Relaxed structures from a DFT study of an O vacancy near the interface of amorphous SiO2 on monolayer MoS2

They can include metastable forms and reference structures, such as a clean host or a free molecule. Learned potentials proposed many of the starting structures, and made any amorphous part.

A periodic cell (H8Mo16O86S32Si41), relaxed in r2SCAN+rVV10:
183
Lattice="12.6898 0 0 0 10.9897 0 0 0 22.2049" pbc="T T T"
S 2.48 2.71 1.498
S 5.656 2.703 1.497
S 8.826 2.701 1.493
S 12 2.709 1.494
S 7.237 5.446 1.502
S 0.894 5.459 1.502
S 4.065 5.45 1.504
S 10.415 5.455 1.498
S 2.49 8.2 1.531
S 5.654 8.202 1.502
S 8.828 8.212 1.505
S 11.989 8.194 1.509
S 0.896 10.948 1.504
S 4.065 10.947 1.502
S 7.238 10.944 1.502
S 10.41 10.939 1.499
Mo 10.412 1.789 3.047
Mo 0.898 1.791 3.054
Mo 4.068 1.793 3.052
Mo 7.241 1.788 3.055
Mo 2.479 4.537 3.062
Mo 5.653 4.531 3.057
Mo 8.831 4.532 3.051
Mo 11.997 4.542 3.055
Mo 0.89 7.283 3.066
Mo 4.075 7.28 3.065
Mo 7.245 7.283 3.051
Mo 10.406 7.283 3.061
Mo 2.483 10.041 3.069
Mo 5.652 10.036 3.062
Mo 8.819 10.028 3.064
Mo 12.002 10.028 3.057
S 2.482 2.704 4.615
S 5.655 2.702 4.614
S 8.829 2.703 4.611
S 12.001 2.712 4.597
S 4.07 5.446 4.618
S 7.244 5.449 4.609
S 10.406 5.45 4.611
S 0.89 5.452 4.621
S 2.484 8.201 4.621
S 5.664 8.195 4.611
S 8.816 8.193 4.615
S 11.992 8.199 4.622
S 10.411 10.941 4.598
S 0.892 10.954 4.621
S 4.068 10.963 4.615
S 7.235 10.952 4.62
H 11.059 1.098 6.485
H 4.733 8.626 7.042
O 10.983 1.35 7.408
H 11.921 6.88 7.439
O 4.536 9.498 7.395
H 10.121 8.256 7.637
O 9.559 9.05 7.612
O 10.929 4.04 7.693
O 11.031 6.717 7.766
O 0.579 2.789 7.905
O 7.127 9.896 7.965
Si 11.637 2.641 8.095
Si 5.597 10.13 8.443
O 5.198 0.698 8.59
Si 10.809 5.351 8.643
Si 8.358 9.109 8.679
O 3.062 2.222 8.819
O 7.893 7.626 9.147
Si 1.513 2.407 9.191
O 9.309 5.421 9.224
O 5.49 3.142 9.429
Si 4.515 1.863 9.46
O 6.592 5.421 9.484
O 11.394 2.38 9.695
O 11.988 5.246 9.742
O 0.902 0.999 9.775
Si 7.986 6.172 9.805
O 5.518 9.429 9.894
O 8.755 9.881 10.037
O 4.019 5.124 10.248
O 1.301 3.555 10.335
Si 5.512 4.516 10.273
O 1.645 6.144 10.43
O 11.19 10.828 10.422
Si 12.121 1.154 10.476
O 3.761 7.649 10.648
Si 0.571 4.957 10.689
O 4.361 1.525 11.035
Si 3.141 6.226 11.026
Si 9.675 10.751 10.999
O 9.07 1.275 11.101
Si 4.524 8.979 11.067
O 3.407 10.122 11.328
O 8.08 6.111 11.422
O 5.844 4.38 11.86
O 12.423 1.539 12.024
O 10.533 6.007 11.991
Si 3.712 0.519 12.115
O 9.106 3.697 12.174
O 0.172 5.056 12.272
O 6.95 2.155 12.405
Si 8.575 2.173 12.354
Si 9.117 5.318 12.367
O 5.436 8.77 12.395
O 0.709 10.126 12.513
O 9.681 10.118 12.503
O 3.116 6.01 12.642
O 2.348 1.182 12.659
O 12.488 7.663 12.743
Si 0.819 0.717 12.895
Si 11.86 6.181 12.896
Si 6.038 3.32 13.058
O 4.759 0.134 13.296
Si 0.664 8.818 13.457
O 7.281 10.367 13.532
Si 5.758 9.868 13.552
O 9.054 1.365 13.697
O 4.632 2.815 13.694
O 2.183 8.264 13.677
Si 8.84 10.731 13.76
O 8.854 5.625 13.921
Si 2.759 6.783 14.02
O 6.864 3.928 14.322
O 0.445 0.921 14.444
O 11.395 6.033 14.445
O 1.586 6.051 14.896
O 4.122 6.884 14.903
O 0.037 9.319 14.882
O 5.49 9.175 14.976
Si 9.893 6.074 15.07
O 9.361 10.114 15.144
Si 4.04 2.884 15.209
O 2.788 3.871 15.211
O 9.317 7.508 15.541
Si 0.269 10.77 15.58
O 3.556 1.435 15.728
Si 4.793 8.01 15.848
Si 6.745 3.712 15.927
Si 1.791 4.862 15.986
O 5.17 3.476 16.217
O 9.918 5.026 16.3
Si 9.234 8.951 16.255
O 7.564 2.385 16.405
O 1.631 10.728 16.442
O 11.758 0.266 16.502
O 0.491 3.998 16.474
O 3.634 8.708 16.739
O 7.359 4.954 16.777
O 5.919 7.442 16.886
Si 2.66 0.875 16.952
O 7.844 9.191 17.08
O 10.504 8.983 17.237
O 2.443 5.487 17.342
Si 8.832 4.944 17.499
O 9.592 1.165 17.565
O 1.851 2.073 17.666
Si 8.337 2.133 17.82
Si 0.596 3.091 17.844
Si 11.146 0.887 17.851
Si 6.662 8.455 17.939
O 3.627 0.121 18.003
Si 3.839 9.508 18.136
O 11.95 2.256 18.2
O 8.93 3.564 18.334
O 9.148 6.188 18.454
O 5.43 9.366 18.532
H 6.631 0.959 18.715
O 12.652 8.575 18.706
Si 11.132 9.147 18.714
Si 2.098 5.297 18.926
O 7.348 1.552 18.955
O 0.967 4.119 19.042
O 11.233 10.749 19.027
O 2.711 8.926 19.138
O 7.402 7.861 19.249
O 1.491 6.645 19.564
Si 8.877 7.269 19.625
Si 1.293 8.247 19.586
O 3.485 4.89 19.653
O 10.094 8.352 19.692
H 3.509 4.856 20.611
O 8.838 6.591 21.087
O 0.923 8.798 21.059
H 8.101 6.012 21.304
H 1.625 8.788 21.72

A periodic cell (H16Mo32O171S64Si82, charge +2), relaxed in HSE06+D3(BJ):
365
Lattice="12.6898 10.9897 0 -12.6898 10.9897 0 0 0 22.2049" pbc="T T T"
S -0.866 2.985 1.509
S 2.3 2.98 1.516
S -5.628 5.734 1.519
S -2.446 5.728 1.519
S 0.713 5.728 1.501
S 3.883 5.714 1.492
S -7.22 8.485 1.53
S -4.045 8.491 1.513
S -0.884 8.482 1.499
S 2.294 8.481 1.493
S 5.478 8.478 1.466
S 8.666 8.494 1.494
S -11.973 11.223 1.532
S -8.809 11.227 1.533
S -5.64 11.229 1.518
S -2.465 11.228 1.505
S 0.701 11.238 1.487
S 3.88 11.243 1.467
S 7.065 11.239 1.48
S 10.244 11.226 1.51
S -7.219 13.967 1.515
S -4.044 13.973 1.509
S -0.874 13.989 1.5
S 2.293 13.999 1.494
S 5.479 13.991 1.493
S 8.654 13.98 1.504
S -5.633 16.699 1.506
S -2.445 16.726 1.518
S 0.717 16.741 1.522
S 3.884 16.733 1.521
S -0.872 19.473 1.532
S 2.313 19.477 1.576
Mo -4.037 4.815 3.049
Mo -0.867 4.82 3.046
Mo 2.3 4.819 3.044
Mo 5.467 4.815 3.042
Mo -2.459 7.567 3.044
Mo 0.709 7.566 3.029
Mo 3.886 7.556 3.005
Mo 7.072 7.563 3.005
Mo -4.051 10.312 3.049
Mo -0.87 10.314 3.037
Mo 2.299 10.325 3.012
Mo 5.467 10.323 3.001
Mo 8.636 10.313 3.029
Mo -2.456 13.064 3.04
Mo 0.715 13.065 3.029
Mo 3.885 13.069 3.014
Mo 7.059 13.062 3.03
Mo 10.233 13.062 3.044
Mo -4.037 15.804 3.045
Mo -0.869 15.815 3.05
Mo 5.471 15.807 3.047
Mo 0.715 2.071 3.057
Mo -5.62 7.566 3.05
Mo -10.389 10.325 3.084
Mo -7.219 10.32 3.067
Mo 11.817 10.313 3.067
Mo -8.803 13.063 3.059
Mo -5.629 13.062 3.053
Mo 2.301 15.813 3.055
Mo 3.895 18.547 3.076
Mo -2.462 18.559 3.052
Mo 0.707 18.557 3.076
S 2.308 8.49 4.547
S 5.481 8.471 4.503
S 3.883 11.243 4.537
S -0.871 2.998 4.573
S 2.3 2.995 4.591
S -5.625 5.729 4.584
S -2.455 5.735 4.583
S 0.715 5.745 4.58
S 3.886 5.747 4.569
S -7.199 8.476 4.588
S -4.041 8.48 4.583
S -0.866 8.483 4.574
S 8.625 8.484 4.564
S -11.984 11.24 4.61
S -8.799 11.245 4.609
S -5.626 11.235 4.595
S -2.462 11.224 4.565
S 0.725 11.231 4.564
S 7.041 11.225 4.559
S 10.205 11.223 4.57
S -7.214 13.984 4.59
S -4.036 13.977 4.585
S -0.862 13.984 4.561
S 2.305 13.966 4.571
S 5.468 13.966 4.569
S 8.642 13.969 4.58
S -5.628 16.734 4.565
S -2.461 16.724 4.588
S 0.711 16.718 4.602
S 3.892 16.709 4.599
S -0.887 19.471 4.606
S 2.301 19.471 4.614
H 4.809 9.041 6.433
H -7.931 8.878 6.738
H -2.134 12.096 6.936
H 10.33 12.247 6.971
H -0.893 6.739 7.134
O 4.589 9.719 7.083
O -1.238 12.365 7.142
O -1.45 1.444 7.203
H -0.54 17.642 7.338
O -8.243 9.408 7.478
H -2.581 8.224 7.72
O 9.45 8.561 7.699
O -3.2 8.971 7.708
O -1.713 4.076 7.804
O -1.568 6.746 7.817
O -1.595 14.98 7.803
H -2.495 18.941 7.812
O 0.618 2.832 8.008
O -5.642 9.795 8.009
O -1.258 17.63 7.974
Si -1.005 2.667 8.131
O 7.091 9.535 8.079
Si -0.855 13.576 8.115
O 0.773 13.733 8.067
Si 5.539 9.882 8.354
Si -7.167 10.04 8.485
Si -1.785 5.409 8.716
Si -4.427 9.002 8.733
O -7.523 11.613 8.677
Si 8.314 8.768 8.8
Si -1.585 16.266 8.792
O 5.365 11.397 8.875
O -9.631 13.195 8.924
O 3.177 12.919 9.003
O -4.898 7.534 9.233
Si 1.516 2.42 9.288
O -3.255 5.5 9.349
Si 1.637 13.189 9.332
O 7.776 7.35 9.432
O -5.937 5.151 9.519
O 5.057 8.826 9.495
O 5.563 13.92 9.545
O -3.03 16.502 9.451
Si 4.645 12.611 9.623
Si -8.231 12.73 9.562
O -7.246 14.019 9.59
O -1.297 2.323 9.715
O -1.236 13.19 9.671
O -0.581 5.325 9.812
O 0.927 11.769 9.778
O -5.476 15.743 9.824
O 0.912 1.013 9.861
Si -4.674 6.085 9.868
O -0.523 15.954 9.948
O -7.246 9.393 9.961
O 8.816 9.65 10.056
O -4.046 9.814 10.085
Si -4.425 16.969 10.073
O 4.216 16.029 10.341
O 1.372 3.603 10.42
O -1.585 10.722 10.413
O 11.191 10.752 10.388
Si 5.649 15.308 10.353
Si -0.59 1.088 10.501
Si -0.544 11.957 10.452
O 1.789 16.859 10.537
O 1.439 14.253 10.561
O 3.711 18.553 10.627
Si -6.441 14.827 10.669
Si 0.611 4.963 10.817
O 1.72 6.193 10.779
Si 0.749 15.686 10.882
Si 4.676 8.772 11.027
Si 9.691 10.588 10.996
Si -3.099 10.708 10.979
O -3.715 12.243 11.018
Si -8.259 8.894 11.088
O 9.042 12.084 11.105
O -8.364 12.4 11.142
Si 3.275 17.089 11.086
O 4.523 12.284 11.2
O 4.023 7.317 11.345
O 3.547 9.866 11.407
O -9.379 10.034 11.364
O -4.653 6.027 11.491
O -4.406 16.988 11.7
Si 2.744 6.607 11.912
O 5.965 15.14 11.943
O -7.248 15.493 11.927
O -2.229 5.78 12.015
O 5.966 8.991 11.975
O -0.214 12.262 12.017
O -5.75 13.724 11.952
O -0.334 1.402 12.073
O -3.657 3.545 12.18
Si 3.836 11.257 12.213
Si -9.084 11.391 12.185
Si -4.103 13.207 12.235
O -3.328 14.599 12.202
O -1.93 16.906 12.2
O 0.149 5.014 12.389
Si -3.665 5.154 12.412
O -7.403 8.66 12.447
Si 8.609 12.984 12.382
O 0.835 9.871 12.451
O 9.73 9.967 12.502
O -3.087 10.198 12.521
O 7.001 12.897 12.541
O 0.359 15.857 12.463
Si -3.309 16.194 12.576
O 0.728 21 12.634
O -0.419 7.586 12.702
O 2.437 11.909 12.657
O -10.42 12.099 12.727
O 3.292 16.954 12.705
Si 0.91 11.466 12.85
Si -0.966 6.069 12.937
O 0.008 18.504 12.905
O 3.042 5.484 13.043
Si -11.943 11.599 12.972
Si -0.587 17.024 13.092
Si 6.102 14.088 13.154
Si -6.803 14.512 13.152
O 2.078 7.61 13.29
Si 0.628 8.583 13.361
Si 5.993 9.701 13.438
O -5.553 10.28 13.424
O 4.822 10.829 13.429
O -8.059 11.015 13.386
Si -7.057 9.748 13.589
O -4.05 12.366 13.607
Si 0.805 19.71 13.601
Si -4.043 10.709 13.727
O 9.23 12.228 13.693
O 7.428 10.299 13.759
Si 9.011 10.615 13.811
O 4.691 13.586 13.77
O 2.337 19.191 13.793
O -8.044 13.794 13.86
O -3.897 5.472 13.964
Si 2.899 17.691 14.086
O -3.55 16.302 14.15
O -5.795 14.958 14.304
Si 2.662 6.335 14.375
O 0.547 11.63 14.396
O 6.905 14.696 14.429
O 0.351 0.827 14.511
O -1.397 6.02 14.485
O 5.656 8.572 14.531
O -1.063 16.895 14.637
O 0.364 9.047 14.879
O 1.716 16.929 14.914
O -7.183 9.083 15.034
O 4.23 17.757 15.008
O 0.192 20.21 15.028
Si -2.91 6.041 15.1
O -3.505 10.111 15.11
O 3.984 6.706 15.163
O 9.6 9.982 15.159
O 1.428 5.936 15.308
Si 4.101 13.692 15.279
O 2.934 14.77 15.263
Si -2.556 16.933 15.264
O 2.838 3.914 15.439
O -3.526 7.495 15.445
Si -8.585 13.915 15.416
Si 0.384 10.545 15.571
O -3.208 18.375 15.565
Si -12.342 10.698 15.684
Si 4.91 7.896 15.768
O 3.523 12.27 15.768
Si -7.835 7.914 15.943
Si -5.819 14.711 15.942
O -9.006 12.498 16.004
Si 6.806 14.462 16.03
Si 1.883 15.731 16
Si -3.541 8.915 16.216
Si 9.352 8.835 16.268
O -0.928 10.994 16.343
O -5.069 13.327 16.307
O 5.244 14.173 16.322
O -7.396 14.587 16.278
Si 1.751 4.704 16.354
O -2.815 5.064 16.367
O -10.922 10.762 16.435
O 0.578 14.828 16.383
O 3.915 8.938 16.483
O 7.681 13.17 16.493
O 1.637 10.614 16.56
O -2.526 15.988 16.566
O 11.899 11.114 16.705
O 0.505 3.775 16.777
O -8.994 8.606 16.828
O -5.116 15.894 16.777
O -5.331 4.733 16.89
O 5.968 7.348 16.862
O -6.695 7.364 16.965
O 7.888 9.086 16.955
Si 2.675 11.76 17.038
O -2.22 8.84 17.131
O -4.864 9.179 17.125
Si -9.943 11.816 17.139
O -3.07 11.984 17.37
O 2.444 16.327 17.397
O -2.168 19.839 17.352
Si -3.851 4.817 17.585
Si -3.716 15.784 17.642
O 2.438 5.29 17.683
Si -1.522 11.688 17.68
O 9.684 11.959 17.706
Si -4.306 12.946 17.711
O 1.898 12.98 17.731
Si 0.593 13.958 17.773
Si 6.748 8.373 17.884
Si 8.458 12.972 17.914
O 1.932 1.951 17.959
Si -5.985 8.392 18.021
Si 3.946 9.436 18.037
Si 11.223 11.673 18.05
O -0.726 13.062 17.983
O -9.013 10.981 18.139
O 3.64 11.024 18.102
Si 0.628 2.899 18.173
Si -8.817 9.376 18.244
O -3.604 3.418 18.341
O -3.709 14.326 18.319
O -0.679 2.033 18.492
O 0.014 8.439 18.53
O 5.518 9.279 18.484
O -3.599 6.016 18.597
Si -1.515 8.994 18.588
O -7.226 9.259 18.634
H -5.863 11.565 18.614
O 0.017 19.361 18.722
O 2.789 8.618 18.811
O -5.326 12.337 18.791
O -3.523 16.898 18.751
Si -1.495 19.931 18.817
O -1.43 10.599 18.878
H 6.857 11.762 18.951
O 0.845 14.997 18.983
Si 2.055 16.102 18.974
O 7.454 12.498 19.083
O 7.513 7.791 19.163
O -9.955 8.781 19.21
O 11.29 10.525 19.19
Si 2.037 5.18 19.276
O -5.201 7.837 19.305
O 0.954 3.956 19.355
Si 1.341 8.183 19.455
O -2.49 8.202 19.61
O 1.565 17.472 19.63
Si 1.327 19.063 19.648
O 1.422 6.588 19.724
Si -3.759 7.188 19.69
H 3.722 14.765 19.653
Si -3.799 18.134 19.748
O 3.333 15.62 19.831
O -2.511 19.12 19.785
O 3.33 4.886 20.185
H 3.575 3.984 20.388
O 1.062 9.022 20.794
O 0.894 19.626 21.084
O -3.793 6.638 21.191
O -4.02 17.651 21.254
H -4.587 6.212 21.523
H -4.825 17.196 21.511
H 1.621 8.892 21.568
H 1.538 19.623 21.801

A periodic cell (H16Mo32O171S64Si82, charge +1, net moment 1 μB), relaxed in HSE06+D3(BJ):
365
Lattice="12.6898 10.9897 0 -12.6898 10.9897 0 0 0 22.2049" pbc="T T T"
S -0.795 2.858 1.5
S 2.372 2.86 1.502
S -5.556 5.604 1.508
S -2.376 5.602 1.503
S 0.788 5.605 1.494
S 3.959 5.595 1.491
S -7.145 8.357 1.513
S -3.97 8.363 1.5
S -0.807 8.353 1.494
S 2.376 8.353 1.503
S 5.553 8.353 1.476
S 8.735 8.367 1.498
S -11.901 11.1 1.517
S -8.735 11.103 1.512
S -5.564 11.103 1.503
S -2.388 11.1 1.493
S 0.778 11.11 1.486
S 3.957 11.112 1.47
S 7.14 11.108 1.486
S 10.312 11.098 1.504
S -7.143 13.846 1.501
S -3.968 13.846 1.498
S 8.728 13.849 1.497
S -0.799 13.858 1.491
S 2.368 13.868 1.487
S 5.555 13.86 1.488
S -5.557 16.58 1.501
S -2.374 16.599 1.506
S 0.79 16.611 1.508
S 3.959 16.603 1.509
S -0.802 19.343 1.52
S 2.385 19.348 1.554
Mo 0.789 1.947 3.044
Mo -3.964 4.686 3.037
Mo -0.795 4.693 3.035
Mo 2.374 4.694 3.036
Mo -5.547 7.439 3.036
Mo -2.387 7.439 3.033
Mo 0.783 7.438 3.028
Mo 3.963 7.43 3.015
Mo 7.146 7.437 3.013
Mo -7.146 10.194 3.048
Mo -3.975 10.185 3.034
Mo -0.798 10.187 3.029
Mo 2.373 10.199 3.016
Mo 5.543 10.196 3.009
Mo 8.715 10.186 3.035
Mo -8.729 12.939 3.04
Mo -5.555 12.935 3.039
Mo -2.382 12.933 3.031
Mo 0.789 12.938 3.024
Mo 3.96 12.943 3.01
Mo 7.135 12.936 3.029
Mo 10.307 12.933 3.039
Mo -7.146 15.678 3.035
Mo -3.964 15.676 3.035
Mo -0.796 15.686 3.037
Mo 2.374 15.686 3.043
Mo 5.545 15.68 3.039
Mo -2.388 18.429 3.045
Mo -10.315 10.199 3.064
Mo 0.782 18.429 3.059
Mo 3.968 18.422 3.058
Mo -0.8 21.175 3.052
S 5.556 8.347 4.52
S 3.955 11.123 4.537
S -0.797 2.87 4.564
S 2.376 2.866 4.579
S -5.55 5.604 4.573
S -2.383 5.607 4.57
S 0.787 5.614 4.573
S 3.961 5.613 4.568
S -7.127 8.351 4.573
S -3.969 8.354 4.571
S -0.797 8.355 4.568
S 2.379 8.362 4.552
S 8.707 8.353 4.57
S -11.908 11.113 4.594
S -8.727 11.123 4.585
S -5.553 11.107 4.579
S -2.391 11.095 4.556
S 0.792 11.107 4.562
S 7.12 11.103 4.563
S 10.293 11.098 4.57
S -3.963 13.847 4.575
S 2.378 13.843 4.564
S 5.543 13.843 4.565
S 8.719 13.845 4.575
S -7.141 13.853 4.577
S -0.79 13.855 4.554
S -5.552 16.6 4.563
S -2.387 16.592 4.575
S 0.784 16.592 4.588
S 3.964 16.586 4.587
S -0.808 19.344 4.592
S 2.376 19.346 4.595
H 4.91 8.999 6.481
H -7.882 8.907 6.734
H -0.946 6.79 7.091
O 4.663 9.706 7.087
O -1.324 12.284 7.131
O -1.763 1.577 7.203
O -8.185 9.582 7.348
H -2.12 11.769 7.264
H -0.794 17.625 7.251
H 10.9 11.637 7.429
H -2.559 8.333 7.696
O 9.68 9.019 7.737
O -3.158 9.095 7.699
O -1.662 14.91 7.706
H -2.464 19.207 7.712
O -1.693 4.12 7.769
O -1.619 6.788 7.775
O -1.562 17.582 7.825
O 0.575 2.785 7.941
O 7.174 9.723 8.045
O -5.605 9.88 7.993
O 0.707 13.701 7.982
Si -1.054 2.686 8.118
Si -0.92 13.523 8.067
Si 5.609 9.974 8.348
Si -7.141 10.133 8.44
Si -1.802 5.447 8.68
Si -4.402 9.071 8.716
O -7.48 11.693 8.685
Si -1.781 16.206 8.676
Si 8.439 9.01 8.761
O 5.321 11.486 8.831
O -9.641 13.203 8.842
O 3.129 12.996 8.972
O -4.862 7.571 9.13
Si 1.516 2.439 9.217
O -3.274 5.505 9.319
O 8.062 7.524 9.257
Si 1.576 13.236 9.277
O -3.266 16.279 9.289
O -5.974 5.236 9.502
O 5.206 8.92 9.521
Si -8.203 12.854 9.513
O 5.514 14.009 9.515
O -7.282 14.165 9.456
O -5.958 16.306 9.491
Si 4.6 12.696 9.589
O -1.277 13.187 9.638
O -1.287 2.376 9.717
O 0.915 1.053 9.848
O -0.591 5.394 9.769
Si -4.68 6.141 9.82
O 0.906 11.814 9.772
O -0.632 16.048 9.797
O -7.271 9.367 9.851
Si -4.574 17.039 9.864
O -4.034 9.81 10.103
O 8.78 9.841 10.1
Si -7.198 15.579 10.239
O 1.367 3.66 10.314
Si 5.6 15.398 10.326
O 4.164 16.113 10.297
O -1.577 10.715 10.411
O 11.203 10.836 10.425
Si -0.571 11.975 10.447
O 1.723 16.938 10.427
Si -0.562 1.167 10.525
O 1.336 14.349 10.452
O 1.706 6.249 10.742
Si 0.639 15.787 10.744
O 3.664 18.625 10.685
Si 0.61 5.007 10.755
Si 4.707 8.845 11.019
Si -3.082 10.679 11.03
Si 9.703 10.717 11.044
Si 3.192 17.148 11.046
Si -8.231 8.958 11.057
O -3.68 12.193 11.144
O 9.086 12.219 11.14
O -8.385 12.53 11.088
O 4.486 12.376 11.171
O 4.011 7.402 11.273
O 3.569 9.947 11.348
O -9.315 10.125 11.337
O -4.652 6.121 11.445
O -4.538 16.956 11.483
Si 2.758 6.656 11.852
O 5.913 15.233 11.918
O -7.024 15.399 11.863
O -2.223 5.869 11.989
O 5.944 9.018 12.04
O -0.233 12.292 12.008
O -2.084 16.911 12.044
O -0.278 1.502 12.082
Si -9.011 11.491 12.149
O -3.664 3.65 12.164
Si 3.815 11.33 12.177
O -3.487 14.586 12.246
O 0.145 5.021 12.327
O 0.243 15.969 12.321
Si -3.666 5.258 12.375
O -7.295 8.76 12.368
Si -4.137 13.114 12.4
Si 8.599 13.101 12.401
O -5.756 13.237 12.443
Si -3.482 16.203 12.433
O 0.833 9.896 12.45
O -3.029 10.052 12.528
O 9.729 10.095 12.548
O 6.987 13.007 12.518
O 2.408 11.953 12.638
O 0.704 21.065 12.581
O -0.393 7.592 12.74
O -10.371 12.129 12.734
O 3.164 16.942 12.659
Si 0.885 11.495 12.843
O -0.157 18.592 12.791
Si -0.948 6.075 12.918
Si -0.755 17.099 12.938
O 3.079 5.53 12.973
Si -11.895 11.653 12.96
Si 6.073 14.186 13.132
Si -6.716 14.375 13.076
O 2.114 7.651 13.25
O -7.958 11.096 13.32
Si 0.659 8.604 13.364
O 4.792 10.914 13.402
Si -6.968 9.828 13.542
Si 5.965 9.79 13.467
O -5.444 10.317 13.513
Si 0.697 19.748 13.515
O -3.687 12.273 13.727
O 9.189 12.349 13.731
O 2.211 19.184 13.715
O 7.394 10.42 13.751
Si -3.891 10.653 13.774
Si 8.974 10.733 13.843
O 4.673 13.663 13.756
O -8.081 13.834 13.787
O -3.906 5.547 13.93
O -3.737 16.507 13.988
Si 2.798 17.704 14.035
Si 2.708 6.357 14.321
O -5.897 15.038 14.318
O 0.523 11.652 14.392
O 6.874 14.797 14.409
O 0.389 0.863 14.5
O -1.378 5.944 14.464
O -1.212 16.961 14.488
O 5.642 8.722 14.618
O 0.405 9.068 14.884
O 1.641 16.944 14.898
O 4.156 17.807 14.918
O -7.208 9.118 14.959
O 0.102 20.249 14.953
Si -2.884 5.98 15.093
O 4.022 6.756 15.109
O -3.369 9.998 15.136
Si -2.707 17.021 15.115
O 1.451 5.998 15.248
O 9.53 10.09 15.197
O 2.86 14.776 15.232
Si 4.079 13.759 15.264
Si -8.619 13.919 15.316
O 2.852 3.996 15.377
O -3.467 7.408 15.545
O -3.295 18.471 15.512
Si 0.401 10.567 15.572
Si 0.301 21.704 15.647
Si 4.898 7.939 15.791
Si -7.872 7.951 15.85
O 3.573 12.319 15.782
O -9.163 12.513 15.861
Si -5.893 14.718 15.91
Si 6.77 14.562 16.01
Si 1.826 15.75 15.978
Si 1.758 4.758 16.294
O -2.823 4.936 16.314
Si -3.487 8.85 16.259
Si 9.306 8.9 16.266
O -5.059 13.366 16.265
O 5.201 14.306 16.299
O -7.451 14.474 16.288
O -0.893 10.981 16.392
O 0.529 14.85 16.396
O -2.672 16.03 16.383
O 3.86 8.911 16.545
O -11.001 10.727 16.46
O 1.674 10.659 16.534
O 7.618 13.25 16.474
O 11.829 11.161 16.632
O 0.517 3.816 16.709
O -9.02 8.638 16.754
O -5.239 15.904 16.8
O -5.342 4.815 16.879
O -6.736 7.381 16.871
O 5.962 7.388 16.878
O 7.869 9.143 17.012
Si 2.699 11.802 17.033
O -4.842 9.137 17.115
Si -9.994 11.826 17.061
O -2.184 8.808 17.196
O -3.052 12.025 17.344
O -2.179 19.862 17.315
O 2.42 16.35 17.362
Si -3.778 15.835 17.544
Si -3.852 4.83 17.561
O 2.416 5.353 17.637
Si -1.522 11.7 17.697
O 9.633 12.024 17.662
Si -4.286 13.006 17.658
O 1.912 13.023 17.717
Si 0.591 13.978 17.783
O 1.898 1.957 17.913
Si 6.729 8.402 17.916
Si 8.389 13.009 17.892
Si -6.01 8.365 17.957
O -8.997 11.021 18.03
Si 11.176 11.731 17.983
O -0.707 13.061 18.021
Si 0.614 2.933 18.101
Si 3.921 9.459 18.077
O 3.644 11.055 18.108
Si -8.823 9.414 18.161
O -3.677 14.391 18.251
O -0.715 2.091 18.408
O -3.699 3.449 18.377
O -3.513 6.059 18.516
O 5.496 9.302 18.52
O -7.238 9.258 18.566
H -5.861 11.66 18.561
O -3.512 16.982 18.616
O -0.008 8.467 18.654
Si -1.539 9.014 18.664
O 0 19.433 18.715
O -5.291 12.402 18.762
Si -1.519 19.985 18.782
O 2.766 8.68 18.892
O -1.473 10.626 18.916
H 6.797 11.74 18.871
Si 2.047 16.15 18.943
O 7.383 12.479 19.035
O 0.854 15.026 18.986
O -9.964 8.839 19.142
O 11.248 10.587 19.132
Si 2.037 5.198 19.229
O -5.257 7.753 19.242
O 7.487 7.803 19.196
O 0.942 3.984 19.289
Si 1.338 8.195 19.537
H 3.746 14.852 19.609
O 1.551 17.528 19.58
Si 1.328 19.123 19.607
O 1.444 6.592 19.745
Si -3.789 7.174 19.653
O -2.557 8.241 19.666
Si -3.79 18.145 19.695
O 3.34 15.697 19.797
O -2.531 19.17 19.755
H 3.69 3.984 20.134
O 3.339 4.873 20.118
O 1.076 8.982 20.911
O -3.844 6.556 21.13
O 0.941 19.675 21.064
O -3.949 17.572 21.182
H -4.642 6.122 21.439
H -4.742 17.1 21.441
H 1.677 8.845 21.651
H 1.598 19.62 21.766
